Formula  Space group  Functional  Result
Re3TiW6  P4/mmm  DFT-r2SCAN  modulus of elasticity in shear 161 GPa; modulus of elasticity in tension 413 GPa
Zn16Zr15TiN32  P3m1  DFT-r2SCAN  hydrostatic charge constant (dh) 0.7 pC/N; lowest principal piezoelectric d coefficient (E ∥ polar axis) -0.5 pC/N; maximum shear-mode piezoelectric charge coefficient 29.9 pC/N; k²_max (thickness-shear mode) 11.9 %